First-principles data

GGA-PBE run on Pd2SeTe (P-6m2), +2% biaxial strain in the (0001) plane finished: DOS within ~0.2 eV of EF = 0.586 states/eV per atom, strain energy = 7.671 meV/atom, avg. in-plane stress (+ = tension) = 2.930 GPa
GGA-PBE run on Ge3 Ti1 (Pm-3n) finished: DOS within ~0.2 eV of EF = 1.060 states/eV per atom, spin polarisation of the electronic states near the Fermi level = 13.87 %, maximum site-projected spin moment = 0.223 μ_B
vdW-DF run on Bi2 In2 Li3 (C2/m) finished: DOS within ~0.2 eV of EF = 0.342 states/eV per atom
r²SCAN run on Hf2 Ni1 Ru1 (P4/mmm), (001) plane strained biaxially by +2%, remaining dimensions unchanged finished: DOS within ~0.2 eV of EF = 0.672 states/eV per atom
PW91 run on hcp thallium, (0001) plane strained biaxially by +1%, remaining dimensions unchanged finished: DOS within ~0.2 eV of EF = 0.449 states/eV per atom, mean magnitude of the group velocity on the Fermi surface = 10.46 10⁵ m/s, strain energy = 0.616 meV/atom, avg. in-plane stress (+ = tension) = 0.578 GPa
PBEsol+D3(BJ) run on Mg (Fm-3m) finished: DOS within ~0.2 eV of EF = 0.447 states/eV per atom, mean magnitude of the group velocity on the Fermi surface = 11.43 10⁵ m/s, isotropic shear modulus μ (Hill approximation) = 17.79 GPa, Young's modulus (Voigt–Reuss–Hill average) = 46.62 GPa, elastic stiffness coefficient c11 = 51.24 GPa, elastic stiffness coefficient c12 = 35.71 GPa; vs experimental value: Mg (P63/mmc): shear modulus 17 GPa (298 K, annealed); Mg (hcp, P63/mmc): Young's modulus 45 GPa (298 K)
MS2 run on B2 Co1 Mn1 (Pmn21) finished: DOS within ~0.2 eV of EF = 0.429 states/eV per atom, spin polarisation of the electronic states near the Fermi level = -42.01 %, maximum site-projected spin moment = 1.931 μ_B
revTPSS run on TiSi2-type titanium digermanide, (001) in-plane biaxial strain of -1.5% finished: DOS within ~0.2 eV of EF = 0.366 states/eV per atom
revTPSS run on C1 N1 Ta1 Zr1 (R3m) finished: DOS within ~0.2 eV of EF = 0.292 states/eV per atom, mean magnitude of the group velocity on the Fermi surface = 7.714 10⁵ m/s
vdW-DF-cx run on Cd1 H2 Li1 (P4/mmm), under an applied pressure of 2.5 GPa finished: DOS within ~0.2 eV of EF = 0.170 states/eV per atom, mean magnitude of the group velocity on the Fermi surface = 9.144 10⁵ m/s
GGA-PBEsol run on breithauptite (nickel antimonide) (P63/mmc) finished: DOS within ~0.2 eV of EF = 0.503 states/eV per atom, mean magnitude of the group velocity on the Fermi surface = 6.155 10⁵ m/s
GGA-PBE run on PtNiSi2 (Pmn21), -1.2% biaxial strain in the (010) plane finished: DOS within ~0.2 eV of EF = 0.285 states/eV per atom, strain energy = 3.465 meV/atom, avg. in-plane stress (+ = tension) = -3.199 GPa
r2SCAN+rVV10 run on IrPtO4 (P-3m1) finished: DOS within ~0.2 eV of EF = 0.433 states/eV per atom
DFT-LDA run on Au1 Cl1 In1 N1 (R3m) (remark: doubtful) finished: DOS within ~0.2 eV of EF = 0.131 states/eV per atom
rev-vdW-DF2 run on Ta2Si3C4Ge (P3m1) finished: DOS within ~0.2 eV of EF = 0.466 states/eV per atom
GGA-PBEsol run on ordered W0.5Mo0.5Si2 (C2/m), (001) plane strained biaxially by +2%, remaining dimensions unchanged finished: DOS within ~0.2 eV of EF = 0.100 states/eV per atom, strain energy = 17.77 meV/atom, avg. in-plane stress (+ = tension) = 10.53 GPa
PW91 run on Al4 Ba1 Ge4 Lu1 (P2/m) finished: DOS within ~0.2 eV of EF = 0.229 states/eV per atom
r²SCAN run on RuPt (P-6m2), at 8 GPa finished: DOS within ~0.2 eV of EF = 1.291 states/eV per atom, mean magnitude of the group velocity on the Fermi surface = 3.778 10⁵ m/s
GGA-PBE run on Ba1 Ca1 O6 Ta2 (P4/mmm), under an applied pressure of 3 GPa finished: DOS within ~0.2 eV of EF = 0.247 states/eV per atom
GGA-PBEsol run on C1 N2 Nb2 Ta1 (P-6m2), (0001) in-plane biaxial strain of +3% finished: DOS within ~0.2 eV of EF = 0.433 states/eV per atom, strain energy = 42.67 meV/atom, avg. in-plane stress (+ = tension) = 20.15 GPa
DFT-LDA run on CrZn3Tl2Se4 (P-4m2), on the lattice of CrCo3Tl2Se4 finished: DOS within ~0.2 eV of EF = 0.422 states/eV per atom, spin polarisation of the electronic states near the Fermi level = -4.00 %, maximum site-projected spin moment = 3.432 μ_B
PBE+D3(BJ) run on Ag7 In3 (P3m1), (0001) plane strained biaxially by -2.25%, remaining dimensions unchanged finished: DOS within ~0.2 eV of EF = 0.321 states/eV per atom, avg. in-plane stress (+ = tension) = -4.965 GPa
DFT-LDA run on Ru1 Si1 Sm1 (P4/nmm) finished: DOS within ~0.2 eV of EF = 2.304 states/eV per atom, spin polarisation of the electronic states near the Fermi level = 86.30 %, maximum site-projected spin moment = 6.185 μ_B
GGA-PBEsol run on Au1 In1 Pd1 Sn1 (P3m1) finished: DOS within ~0.2 eV of EF = 0.492 states/eV per atom, mean magnitude of the group velocity on the Fermi surface = 8.113 10⁵ m/s, isotropically averaged Drude plasma energy = 7.139 eV, basal-plane Drude plasma energy ħω_p = 7.781 eV, c-axis Drude plasma frequency = 5.640 eV, directionally averaged resistivity–mean free path product = 9.449 10⁻¹⁶ Ω m²